formula, symmetry, case, measured, theory, calculated smallest direct gap [eV]
geikielite (MgTiO₃), R3̄, -, band gap = 3.7 eV (geikielite), r2SCAN, 4.221
clausthalite (PbSe), -, -, "smallest direct gap = 0.29 eV (rocksalt, 300 K)", PBE, 0.431
BeZnSeTe, P3m1, -0.75% equibiaxial strain in (0001), -, HSE06@PBE, 2.241
wurtzite ZnO, -, -0.5% equibiaxial strain in (0001), unstrained ZnO (P63mc): band gap = 3.2 eV (bulk), PBE, 0.818